Relaxed structures from a DFT study of these cases:
- a Si vacancy with added 3 H near the interface of SiO2 on Si(001) (model 2)
- a Si vacancy near the interface of SiO2 on Si(001) (model 2)

They can include metastable forms and reference structures, such as a clean host or a free molecule. Learned potentials proposed many of the starting structures, and made any amorphous part.

A periodic cell (H9O84Si166, net moment 1 μB), relaxed in r2SCAN:
259
Lattice="12.1738 0 0 0 12.1738 0 0.0833 -0.0539 29.9199" pbc="T T T"
H 12.099 8.176 0.054
Si 9.054 6.953 0.238
Si 7.023 10.749 0.539
Si 4.07 5.239 0.678
O 7.836 7.943 0.669
Si 0.928 0.411 0.816
O 8.576 5.587 0.962
H 3.523 1.222 1.118
Si 10.043 3.009 1.095
O 3.823 6.791 1.061
Si 11.152 7.756 1.102
O 2.036 11.423 1.141
Si 4.907 1.753 1.223
Si 0.004 4.096 1.224
Si 10.902 11.643 1.252
Si 7.302 8.849 1.948
O 2.969 9.098 1.886
Si 6.14 0.048 2.215
Si 8.718 4.583 2.247
Si 1.121 2.334 2.297
Si 4.721 3.751 2.373
Si 3.52 7.647 2.418
Si 9.909 1.145 2.479
Si 12.042 6.066 2.469
Si 10.982 9.659 2.466
Si 2.501 10.564 2.454
Si 6.722 4.263 3.541
Si 5.572 7.995 3.504
Si 7.921 0.653 3.637
Si 9.021 9.187 3.623
Si 4.344 11.49 3.614
Si 2.945 2.995 3.682
Si 1.782 6.672 3.71
Si 10.263 5.451 3.827
Si 0.625 10.222 3.828
Si 11.635 1.805 3.873
Si 6.118 6.121 4.895
Si 3.666 1.154 4.976
Si 7.295 2.466 4.991
Si 2.381 4.83 5.048
Si 9.627 7.344 5.043
Si 4.926 9.707 5.015
Si 8.481 10.988 5.023
Si 0.037 12.102 5.13
Si 10.962 3.646 5.157
Si 1.209 8.428 5.167
Si 4.281 5.468 6.304
Si 1.884 0.553 6.418
Si 5.476 1.815 6.351
Si 9.1 3.026 6.422
Si 7.846 6.698 6.403
Si 11.491 7.878 6.428
Si 3.091 9.088 6.402
Si 6.692 10.349 6.405
Si 10.326 11.533 6.406
Si 0.609 4.259 6.481
Si 6.082 -0.002 7.742
Si 4.873 3.647 7.711
Si 3.669 7.261 7.735
Si 9.729 1.19 7.76
Si 1.243 2.39 7.768
Si 8.489 4.864 7.759
Si 12.134 6.077 7.808
Si 7.271 8.522 7.77
Si 10.931 9.717 7.777
Si 2.474 10.912 7.778
Si 7.91 0.577 9.106
Si 11.578 1.772 9.114
Si 3.062 3.021 9.112
Si 6.675 4.243 9.119
Si 10.311 5.447 9.142
Si 1.827 6.696 9.109
Si 5.449 7.905 9.123
Si 9.107 9.111 9.123
Si 0.614 10.314 9.113
Si 4.282 11.559 9.131
Si 2.441 4.858 10.447
Si 3.658 1.195 10.502
Si 7.273 2.383 10.459
Si 10.94 3.594 10.461
Si 6.076 6.09 10.469
Si 9.721 7.297 10.477
Si 1.222 8.507 10.496
Si 4.857 9.733 10.492
Si 8.533 10.945 10.482
Si 12.186 12.121 10.498
Si 9.104 2.955 11.798
Si 0.611 4.232 11.778
Si 4.261 5.459 11.823
Si 7.892 6.725 11.825
Si 11.548 7.903 11.84
Si 6.699 10.361 11.814
Si 1.844 0.532 11.869
Si 5.474 1.802 11.876
Si 3.036 9.128 11.873
Si 10.365 11.51 11.874
Si 1.235 2.413 13.123
Si 8.466 4.82 13.059
Si 12.148 6.044 13.132
Si 9.709 1.155 13.216
Si 4.894 3.662 13.213
Si 3.694 7.288 13.179
Si 7.367 8.602 13.189
Si 6.037 12.115 13.227
Si 10.994 9.699 13.286
Si 2.419 10.89 13.329
Si 10.249 5.418 14.395
Si 1.785 6.752 14.412
Si 11.592 1.836 14.467
Si 3.082 2.906 14.484
Si 5.559 7.943 14.488
Si 7.851 0.521 14.58
Si 6.742 4.282 14.554
Si 9.158 9.176 14.666
Si 4.282 11.43 14.685
Si 0.593 10.286 14.753
H 2.688 3.97 15.437
Si 10.867 3.637 15.793
H 3.823 5.599 15.82
Si 6.497 6.26 15.835
Si 9.499 7.137 15.807
Si 12.103 0.095 15.937
Si 3.654 1.145 15.91
Si 7.325 2.42 15.858
H 1.314 5.19 15.884
Si 1.168 8.312 16.038
Si 4.895 9.567 16.069
Si 8.499 10.985 16.114
O 8 6.695 16.441
Si 0.274 4.876 16.951
Si 4.469 6.211 17.027
Si 11.537 7.063 17.11
Si 10.084 0.277 17.195
Si 5.472 1.923 17.181
Si 9.276 2.571 17.162
Si 1.768 0.732 17.25
Si 3.271 8.273 17.285
Si 6.776 9.976 17.492
O 5.044 3.256 17.996
H 2.121 11.768 18.131
O 1.388 2.048 18.172
O 5.958 0.867 18.315
O 9.07 3.32 18.63
Si 1.3 3.611 18.611
Si 4.289 4.538 18.606
O 11.354 7.486 18.684
O 10.518 10.003 18.76
O 3.062 8.542 18.899
O 2.771 4.151 18.992
Si 6.018 11.578 18.99
Si 7.326 8.469 19.339
Si 10.644 11.553 19.252
O 6.389 7.129 19.449
O 8.905 8.056 19.46
Si 10.443 8.556 19.467
O 4.559 11.217 19.596
O 12.154 11.835 19.795
O 0.419 3.722 19.956
O 5.04 4.941 19.983
Si 8.941 3.077 20.229
O 7.03 11.619 20.254
O 8.002 1.801 20.508
Si 3.015 8.286 20.501
O 9.64 11.841 20.5
Si 5.51 6.358 20.593
H 6.993 9.236 20.557
O 2.44 0.003 20.746
O 10.38 2.671 20.83
O 4.192 7.248 20.943
O 1.535 7.79 20.935
O 11.136 8.753 20.907
Si 8.207 0.265 20.975
O 8.339 4.37 21
Si 3.712 11.201 20.968
Si 0.865 0.084 21.089
Si 11.915 2.962 21.198
O 3.244 9.687 21.264
O 0.496 1.584 21.535
Si 0.119 7.953 21.711
O 6.432 5.98 21.875
O 11.678 6.473 21.902
O 4.614 11.669 22.219
Si 7.412 4.746 22.289
O 0.616 11.245 22.303
H 8.11 0.133 22.43
O 11.971 3.896 22.496
O 6.598 3.411 22.725
Si 11.933 5.393 23.063
O 0.276 8.779 23.101
Si 0.085 10.339 23.51
O 8.297 5.194 23.572
O 5.029 1.55 23.725
O 1.165 5.797 23.725
Si 4.645 -0.01 23.753
O 10.711 10.751 23.759
Si 6.154 2.635 24.076
O 10.806 5.508 24.2
O 3.184 11.939 24.409
O 5.733 11.375 24.635
Si 9.437 4.827 24.67
O 7.403 1.877 24.789
O 9.634 3.215 24.754
O 8.231 10.66 24.782
O 0.963 10.613 24.851
O 3.267 5.208 24.988
O 5.649 6.332 24.958
O 6.372 8.861 24.969
Si 9.755 11.113 25.012
O 5.516 3.722 25.078
O 9.718 0.559 25.211
Si 1.686 5.401 25.189
Si 8.896 1.941 25.428
Si 6.759 10.38 25.361
Si 4.77 5.079 25.49
Si 2.399 11.028 25.481
O 0.993 3.98 25.599
Si 6.043 7.591 25.894
O 3.279 9.725 25.867
O 9.12 5.446 26.124
O 1.325 6.613 26.207
O 10.341 10.201 26.208
O 2.92 2.49 26.569
O 0.453 1.56 26.815
Si 1.375 2.918 26.769
O 7.324 7.241 26.814
O 4.803 7.901 26.881
O 2.181 11.795 26.886
O 8.791 2.237 27.011
O 6.694 10.531 26.991
O 4.737 5.15 27.107
H 3.616 2.623 27.222
Si 8.234 6.017 27.34
Si 3.707 9.008 27.264
O 12.015 8.494 27.479
Si 1.095 7.432 27.589
Si 11.143 9.877 27.56
Si 0.915 0.24 27.671
O 7.289 4.79 27.832
O 2.412 8.318 27.938
O 12.039 11.2 27.853
O 5.395 2.906 28.095
O 1.105 3.7 28.142
Si 5.743 4.496 28.172
O 5.498 0.285 28.261
O 4.421 10.048 28.295
Si 5.835 10.859 28.355
O 9.285 0.156 28.487
Si 8.875 1.724 28.525
O 9.145 6.584 28.555
O 0.912 6.285 28.737
O 10.01 9.792 28.742
Si 5.854 1.663 29.043
O 1.273 0.756 29.169
O 7.449 1.821 29.274
Si 1.284 4.788 29.3
O 9.867 2.651 29.403
O 5.451 5.125 29.621
Si 9.392 11.093 29.571
O 2.853 4.703 29.757

A periodic cell (H9O84Si166, net moment 1 μB), relaxed in r2SCAN:
259
Lattice="12.1738 0 0 0 12.1738 0 0.0833 -0.0539 29.9199" pbc="T T T"
H 12.11 8.203 0.042
Si 9.057 6.98 0.206
Si 7.019 10.77 0.534
Si 4.083 5.269 0.65
O 7.838 7.961 0.659
Si 0.926 0.431 0.794
O 8.591 5.603 0.919
O 3.831 6.819 1.043
H 3.519 1.255 1.101
Si 10.04 3.032 1.074
Si 11.152 7.785 1.082
O 2.034 11.448 1.131
Si 4.904 1.783 1.203
Si 12.174 4.125 1.214
Si 10.899 11.67 1.242
Si 7.301 8.87 1.934
O 2.97 9.128 1.873
Si 6.136 0.08 2.202
Si 8.717 4.617 2.22
Si 1.118 2.361 2.277
Si 4.722 3.785 2.351
Si 3.52 7.676 2.399
Si 2.499 10.593 2.444
Si 9.906 1.175 2.465
Si 12.037 6.099 2.455
Si 10.98 9.686 2.454
Si 6.72 4.306 3.519
Si 5.567 8.03 3.491
Si 7.915 0.694 3.622
Si 9.016 9.223 3.61
Si 4.338 11.53 3.6
Si 2.94 3.037 3.66
Si 1.777 6.711 3.695
Si 10.254 5.491 3.809
Si 0.619 10.258 3.816
Si 11.631 1.845 3.857
Si 6.11 6.16 4.882
Si 3.661 1.2 4.959
Si 7.292 2.513 4.974
Si 2.375 4.872 5.034
Si 9.619 7.385 5.032
Si 4.918 9.748 4.999
Si 8.474 11.03 5.006
Si 10.956 3.689 5.142
Si 0.031 12.143 5.116
Si 1.201 8.468 5.157
Si 5.469 1.869 6.333
Si 4.27 5.518 6.293
Si 1.876 0.607 6.402
Si 9.093 3.075 6.41
Si 7.834 6.744 6.39
Si 11.479 7.928 6.42
Si 3.081 9.14 6.388
Si 6.68 10.4 6.388
Si 10.316 11.582 6.39
Si 0.6 4.312 6.47
Si 6.073 0.053 7.725
Si 9.717 1.238 7.748
Si 4.863 3.698 7.7
Si 8.48 4.916 7.749
Si 3.654 7.316 7.723
Si 1.234 2.443 7.756
Si 12.124 6.132 7.802
Si 7.253 8.575 7.751
Si 10.916 9.772 7.766
Si 2.467 10.969 7.761
Si 7.896 0.631 9.096
Si 11.566 1.827 9.099
Si 3.05 3.082 9.103
Si 6.666 4.296 9.109
Si 10.298 5.51 9.137
Si 1.813 6.763 9.106
Si 5.431 7.969 9.109
Si 9.079 9.174 9.105
Si 0.603 10.38 9.095
Si 4.27 11.629 9.116
Si 10.924 3.647 10.445
Si 2.427 4.922 10.438
Si 6.061 6.152 10.446
Si 12.179 0.01 10.488
Si 3.645 1.261 10.5
Si 7.258 2.435 10.451
Si 9.696 7.373 10.463
Si 1.209 8.588 10.49
Si 4.846 9.809 10.476
Si 8.505 10.999 10.48
Si 9.092 3.006 11.785
Si 0.586 4.304 11.76
Si 4.248 5.542 11.807
Si 7.865 6.797 11.807
Si 11.512 8.01 11.82
Si 6.666 10.434 11.826
Si 10.353 11.562 11.85
Si 1.829 0.615 11.874
Si 5.455 1.87 11.882
Si 3.025 9.244 11.86
Si 8.437 4.881 13.022
Si 1.218 2.505 13.131
Si 12.1 6.139 13.069
Si 3.687 7.399 13.131
Si 9.699 1.19 13.191
Si 4.875 3.749 13.208
Si 7.339 8.666 13.191
Si 5.997 0.015 13.257
Si 10.983 9.792 13.31
Si 2.406 10.992 13.354
Si 10.218 5.486 14.345
Si 1.773 6.801 14.329
Si 11.577 1.86 14.447
Si 3.062 3.019 14.467
Si 6.739 4.341 14.539
Si 5.53 8.01 14.497
Si 7.854 0.554 14.565
Si 9.133 9.237 14.664
Si 0.597 10.373 14.797
Si 4.234 11.56 14.759
H 2.182 5.498 14.911
Si 10.811 3.67 15.703
Si 7.351 2.461 15.815
H 3.9 5.496 15.809
Si 6.481 6.31 15.834
Si 9.481 7.191 15.782
Si 12.13 0.209 16.017
Si 3.603 1.338 15.986
Si 1.161 8.333 16.022
Si 4.851 9.626 16.095
Si 8.467 11.025 16.133
H 1.542 4.775 16.434
O 7.987 6.752 16.43
Si 0.164 4.824 16.979
Si 4.448 6.19 17.017
Si 11.534 7.071 17.049
Si 10.077 0.292 17.226
Si 5.532 2.009 17.17
Si 9.28 2.601 17.157
Si 3.25 8.255 17.287
Si 1.723 1.051 17.388
Si 6.727 10.017 17.531
O 5.332 3.374 18.028
O 5.985 0.898 18.263
H 2.106 12.103 18.283
O 0.273 4.053 18.43
O 9.068 3.346 18.623
Si 4.314 4.495 18.584
O 11.351 7.413 18.647
Si 1.465 3.009 18.807
O 2.87 3.807 18.79
O 10.62 9.938 18.752
O 3.053 8.476 18.913
Si 5.964 11.649 19.017
Si 7.316 8.467 19.33
Si 10.643 11.487 19.259
O 8.897 8.05 19.391
Si 10.455 8.487 19.444
O 6.368 7.13 19.458
O 4.468 11.404 19.608
O 12.124 11.843 19.844
O 4.891 4.979 20.016
Si 9.114 3.078 20.222
O 1.129 2.658 20.346
O 6.959 11.718 20.292
Si 3.025 8.292 20.529
O 9.591 11.651 20.49
O 8.247 1.769 20.567
O 10.646 2.77 20.632
Si 5.491 6.356 20.606
H 7.031 9.237 20.561
O 2.335 0.019 20.941
O 11.099 8.592 20.915
Si 8.238 0.215 20.998
O 4.221 7.292 21.013
O 1.553 7.808 21.001
Si 3.665 11.264 21.005
O 8.483 4.317 21.065
O 3.276 9.718 21.224
Si 0.749 12.054 21.249
Si 12.063 2.607 21.381
Si 0.096 7.809 21.719
O 6.469 5.904 21.823
O 11.771 6.268 21.781
O 0.078 1.134 22.035
O 0.612 10.772 22.194
O 4.615 11.691 22.234
Si 7.453 4.687 22.277
H 8.135 0.068 22.45
O 12.155 3.731 22.514
O 6.626 3.346 22.684
Si 11.997 5.25 23.005
O 0.105 8.505 23.198
Si 12.213 10.096 23.53
O 8.258 5.156 23.608
O 1.176 5.744 23.715
Si 4.619 -0.003 23.772
O 4.988 1.564 23.762
O 10.714 10.671 23.769
Si 6.16 2.619 24.059
O 10.811 5.396 24.077
O 3.147 11.899 24.391
Si 9.45 4.78 24.645
O 9.632 3.167 24.729
O 5.716 11.4 24.657
O 7.396 1.841 24.778
O 0.978 10.447 24.811
O 8.216 10.647 24.773
O 5.603 6.369 24.913
O 5.562 3.751 25.037
O 3.265 5.162 24.995
O 6.34 8.881 24.957
Si 9.748 11.073 25.005
O 9.721 0.52 25.194
Si 1.686 5.38 25.189
Si 8.892 1.9 25.411
Si 6.743 10.391 25.361
Si 4.782 5.086 25.459
Si 2.383 10.954 25.452
O 0.988 3.971 25.622
Si 6.046 7.596 25.869
O 3.315 9.694 25.858
O 9.198 5.424 26.107
O 1.33 6.614 26.184
O 10.316 10.168 26.215
O 2.905 2.427 26.603
O 7.366 7.216 26.718
O 0.441 1.546 26.805
Si 1.371 2.898 26.781
O 2.126 11.733 26.841
O 4.854 7.902 26.918
O 8.791 2.214 26.991
O 6.694 10.535 26.992
O 4.772 5.161 27.076
H 3.621 2.678 27.198
Si 8.275 6.015 27.293
Si 3.731 8.997 27.268
O 12.022 8.494 27.474
Si 1.102 7.429 27.57
Si 11.129 9.864 27.565
Si 0.898 0.219 27.65
O 7.322 4.799 27.805
O 2.427 8.303 27.924
O 12.003 11.2 27.852
O 5.417 2.926 28.072
Si 5.774 4.514 28.149
O 5.493 0.298 28.25
O 1.107 3.68 28.156
O 4.417 10.058 28.296
Si 5.83 10.873 28.352
O 9.285 0.153 28.478
Si 8.877 1.721 28.512
O 9.15 6.618 28.52
O 0.906 6.281 28.712
O 10.001 9.783 28.754
Si 5.856 1.678 29.025
O 1.28 0.74 29.141
O 7.452 1.822 29.263
Si 1.289 4.794 29.291
O 9.866 2.658 29.383
O 5.465 5.152 29.591
Si 9.389 11.097 29.569
O 2.864 4.731 29.732

A periodic cell (H9O84Si166, charge -1), relaxed in r2SCAN:
259
Lattice="12.1738 0 0 0 12.1738 0 0.0833 -0.0539 29.9199" pbc="T T T"
H 12.107 8.194 0.039
Si 9.058 6.973 0.205
Si 7.021 10.765 0.538
Si 4.086 5.265 0.653
O 7.838 7.953 0.657
Si 0.928 0.428 0.798
O 8.592 5.594 0.912
O 3.835 6.816 1.041
H 3.522 1.252 1.096
Si 10.042 3.027 1.075
Si 11.154 7.779 1.083
O 2.036 11.443 1.127
Si 4.907 1.78 1.207
Si 0.002 4.12 1.216
Si 10.901 11.665 1.244
Si 7.303 8.862 1.937
O 2.973 9.124 1.868
Si 6.136 0.075 2.206
Si 8.718 4.612 2.22
Si 1.12 2.357 2.281
Si 4.724 3.781 2.354
Si 3.523 7.672 2.4
Si 2.501 10.588 2.443
Si 9.907 1.171 2.466
Si 12.04 6.093 2.457
Si 10.982 9.68 2.454
Si 6.723 4.303 3.523
Si 5.569 8.025 3.494
Si 7.917 0.69 3.627
Si 9.018 9.218 3.611
Si 4.337 11.525 3.604
Si 2.941 3.033 3.665
Si 1.78 6.707 3.696
Si 10.254 5.486 3.809
Si 0.623 10.253 3.816
Si 11.632 1.84 3.86
Si 6.112 6.155 4.888
Si 3.662 1.195 4.964
Si 7.293 2.509 4.98
Si 2.376 4.869 5.038
Si 9.62 7.378 5.033
Si 4.92 9.743 5.003
Si 8.475 11.024 5.009
Si 10.957 3.685 5.146
Si 0.034 12.138 5.117
Si 1.203 8.464 5.159
Si 5.47 1.866 6.34
Si 4.271 5.513 6.299
Si 1.877 0.603 6.407
Si 9.095 3.071 6.416
Si 7.837 6.739 6.396
Si 11.48 7.921 6.42
Si 3.082 9.135 6.392
Si 6.681 10.396 6.393
Si 10.319 11.578 6.392
Si 0.601 4.307 6.474
Si 6.075 0.049 7.73
Si 4.863 3.694 7.709
Si 3.654 7.311 7.729
Si 9.722 1.233 7.752
Si 1.236 2.44 7.763
Si 8.482 4.911 7.758
Si 12.125 6.127 7.807
Si 7.253 8.569 7.757
Si 10.918 9.765 7.766
Si 2.468 10.964 7.765
Si 7.9 0.632 9.099
Si 11.568 1.823 9.107
Si 3.051 3.078 9.115
Si 6.666 4.291 9.117
Si 10.302 5.503 9.146
Si 1.814 6.755 9.114
Si 5.431 7.961 9.117
Si 9.081 9.17 9.108
Si 0.601 10.377 9.096
Si 4.27 11.627 9.121
Si 12.189 0.006 10.492
Si 3.648 1.254 10.509
Si 7.253 2.429 10.459
Si 10.935 3.646 10.46
Si 2.427 4.919 10.453
Si 6.05 6.142 10.46
Si 9.697 7.369 10.467
Si 1.209 8.585 10.491
Si 4.843 9.804 10.479
Si 8.508 10.998 10.482
Si 9.091 3.006 11.786
Si 0.599 4.28 11.787
Si 4.249 5.512 11.834
Si 7.864 6.792 11.808
Si 11.514 8.005 11.824
Si 6.665 10.435 11.825
Si 1.826 0.627 11.884
Si 5.45 1.884 11.895
Si 3.023 9.236 11.865
Si 10.357 11.565 11.851
Si 8.425 4.878 13.029
Si 12.107 6.136 13.074
Si 3.672 7.386 13.134
Si 9.712 1.197 13.195
Si 1.308 2.511 13.173
Si 7.332 8.665 13.187
Si 5.994 0.015 13.253
Si 4.797 3.701 13.255
Si 10.985 9.794 13.31
Si 2.413 10.993 13.35
Si 10.214 5.494 14.34
Si 11.608 1.88 14.422
Si 1.767 6.796 14.359
Si 6.706 4.33 14.521
Si 5.521 8.003 14.491
Si 7.854 0.564 14.558
Si 2.972 3.262 14.655
Si 9.126 9.242 14.657
Si 0.597 10.386 14.798
Si 4.234 11.57 14.761
H 2.186 5.447 14.877
Si 10.839 3.683 15.69
Si 7.348 2.469 15.815
H 3.866 5.507 15.806
Si 6.466 6.298 15.823
Si 9.465 7.197 15.777
Si 3.598 1.379 15.899
Si 12.142 0.233 16.004
Si 1.145 8.348 16.025
Si 4.844 9.627 16.076
Si 8.47 11.037 16.125
O 7.971 6.752 16.421
H 1.552 4.88 16.468
Si 0.165 4.864 16.98
Si 4.428 6.206 17.006
Si 5.5 2.004 17.138
Si 9.291 2.619 17.135
Si 11.508 7.091 17.058
Si 10.087 0.309 17.21
Si 3.242 8.27 17.282
Si 1.761 1.062 17.352
Si 6.721 10.024 17.512
O 5.303 3.373 17.999
O 5.949 0.907 18.255
H 2.103 12.118 18.27
O 0.267 4.058 18.418
O 9.081 3.364 18.61
Si 4.301 4.501 18.563
O 11.322 7.433 18.66
Si 1.465 3.01 18.773
O 2.857 3.831 18.82
O 10.606 9.96 18.762
O 3.05 8.504 18.913
Si 5.954 11.654 18.994
Si 10.642 11.515 19.249
Si 7.295 8.491 19.326
O 8.879 8.087 19.428
O 6.369 7.138 19.458
Si 10.438 8.513 19.455
O 4.47 11.387 19.611
O 12.125 11.849 19.847
O 4.906 4.975 19.994
Si 9.108 3.091 20.204
O 1.11 2.632 20.31
O 6.957 11.73 20.268
O 8.224 1.793 20.547
Si 3.023 8.297 20.521
O 9.594 11.69 20.486
O 10.629 2.77 20.644
Si 5.487 6.354 20.588
H 6.978 9.257 20.553
O 2.341 0.018 20.949
O 11.094 8.615 20.925
Si 8.226 0.239 20.974
O 4.211 7.283 21.001
O 1.549 7.816 20.998
Si 3.668 11.257 21.004
O 8.478 4.331 21.054
O 3.277 9.714 21.241
Si 0.752 12.065 21.245
Si 12.062 2.608 21.359
Si 0.093 7.823 21.713
O 6.455 5.904 21.821
O 11.764 6.284 21.779
O 0.083 1.145 22.037
O 0.614 10.786 22.199
O 4.62 11.686 22.236
Si 7.446 4.692 22.264
H 8.118 0.095 22.428
O 12.173 3.743 22.485
O 6.629 3.345 22.681
Si 11.997 5.253 22.989
O 0.112 8.513 23.198
Si 12.215 10.103 23.527
O 8.252 5.157 23.6
O 1.169 5.748 23.714
Si 4.62 -0.003 23.768
O 4.986 1.564 23.761
O 10.714 10.671 23.771
Si 6.158 2.62 24.052
O 10.809 5.384 24.064
O 3.149 11.9 24.394
Si 9.445 4.779 24.633
O 9.625 3.166 24.727
O 5.715 11.404 24.663
O 7.389 1.842 24.782
O 0.975 10.453 24.816
O 8.214 10.643 24.774
O 5.599 6.369 24.916
O 5.558 3.753 25.029
O 3.26 5.163 24.99
O 6.333 8.882 24.958
Si 9.746 11.072 25.003
O 9.714 0.519 25.194
Si 1.681 5.382 25.184
Si 8.887 1.899 25.41
Si 6.741 10.392 25.362
Si 4.777 5.084 25.457
Si 2.382 10.956 25.452
O 0.987 3.97 25.619
Si 6.042 7.596 25.87
O 3.313 9.694 25.859
O 9.195 5.427 26.097
O 1.329 6.613 26.184
O 10.312 10.168 26.216
O 2.909 2.433 26.597
O 7.364 7.218 26.716
O 0.445 1.546 26.802
Si 1.372 2.9 26.779
O 2.13 11.734 26.844
O 4.851 7.9 26.92
O 8.791 2.212 26.991
O 6.693 10.531 26.994
O 4.766 5.154 27.073
H 3.621 2.664 27.203
Si 8.274 6.013 27.287
Si 3.73 8.998 27.27
O 12.021 8.493 27.471
Si 1.1 7.428 27.571
Si 11.128 9.864 27.564
Si 0.9 0.219 27.651
O 7.317 4.798 27.794
O 12.005 11.199 27.846
O 2.424 8.304 27.924
O 5.419 2.921 28.072
Si 5.771 4.51 28.146
O 1.112 3.68 28.154
O 5.496 0.296 28.251
O 4.417 10.058 28.296
Si 5.833 10.87 28.357
O 9.285 0.15 28.477
Si 8.88 1.719 28.512
O 9.148 6.613 28.516
O 0.907 6.278 28.712
O 10.002 9.783 28.753
Si 5.858 1.676 29.03
O 1.279 0.739 29.141
O 7.455 1.822 29.262
Si 1.29 4.791 29.294
O 9.87 2.655 29.381
O 5.465 5.149 29.588
Si 9.39 11.096 29.573
O 2.866 4.729 29.73
